Simulation summary

Ti2TaSn [Cmcm, no. 63] was studied in MS0, where its volume equals 17.7 Å³ per atom.
Within r2SCAN, ordered Ba0.25Sr0.75S0.25Se0.75 [Pmmm, no. 47] is found to have a volume of 31.5 Å³ per atom.
Within r2SCAN, CaGeSe2 [R-3m] is found to have a volume of 24.6 Å³ per atom.
HfPd6Zn [P4/mmm, no. 123] was studied in r2SCAN, where its volume equals 15.2 Å³ per atom.
Within PBEsol, V4W [I4/m, no. 87] is found to have a volume of 13.5 Å³ per atom.
ordered Cd0.375Hg0.25Zn0.375S [P3m1, no. 156] was studied in r2SCAN+SOC, where its volume equals 23.2 Å³ per atom.
Within rMS-RPBEl, ordered Ta0.5Nb0.5Cr2C2N [Imm2, no. 44] is found to have a volume of 9.2 Å³ per atom.
magnesium hexafluorotitanate [Fm-3m, no. 225] was studied in r2SCAN+D3(BJ), where its volume equals 14.1 Å³ per atom.
Within PBEsol, MgNi2Al [P4/mmm, no. 123] is found to have a volume of 12.7 Å³ per atom.
Mg3SSeTe [Cm, no. 8] was studied in r2SCAN, where its volume equals 27.2 Å³ per atom.
Within PET-OMat-S (machine-learned potential), CrAg5 [Cmmm, no. 65] is found to have a volume of 17.6 Å³ per atom.
Nb4TaCN4 [P-6m2, no. 187] was studied in HSE06, where its volume equals 10.8 Å³ per atom.
Within SevenNet-l3i5 (machine-learned potential), RuNiCuAl2 [I4mm, no. 107] (ε_[110] = +2.4%, uniaxial) is found to have a volume of 12.8 Å³ per atom.
Within r2SCAN+D3(BJ)-ATM, KCa2TaO5 [Immm, no. 71] is found to have a volume of 14.2 Å³ per atom.
Within PET-MAD-S 1.6 (machine-learned potential), Mg2La2Pd [I4/mmm] (-1.5% biaxial strain in the (001) plane) is found to have a volume of 26.4 Å³ per atom.
SrCa2Zn2Ga2 [R-3m] was studied in PET-OMat-S (machine-learned potential), where its volume equals 26.1 Å³ per atom.
Cu6GaGe [P-6m2, no. 187] was studied in PBEsol, where its volume equals 12.1 Å³ per atom.
Within r2SCAN, Cs3AuSeS [R3c, no. 161] is found to have a volume of 42.7 Å³ per atom.
Within r2SCAN, SrZnCdF6 [P312, no. 149] (+1% (0001) biaxial strain) is found to have a volume of 15.4 Å³ per atom.
Zn5HgO6 [C2/m] was studied in r2SCAN, where its volume equals 10.5 Å³ per atom.
Nb2MoS5Se [Cm, no. 8] was studied in rVV10, where its volume equals 19.9 Å³ per atom.
Within LDA, Mn2FeNi [Pmm2, no. 25] (at a pressure of 6 GPa) is found to have a volume of 9.7 Å³ per atom.
Ca4SnTe5 [I4/mmm, no. 139] was studied in PBEsol, where its volume equals 31.3 Å³ per atom.
Within MACE-MPA-0 (machine-learned potential), ordered Mg0.5Cd0.5O [Pmmn, no. 59] is found to have a volume of 11.7 Å³ per atom.